DFT results

Task: estimate the r²SCAN+U result for LiBa2Ti5O13 (Cm).
Answer: bulk modulus 114 GPa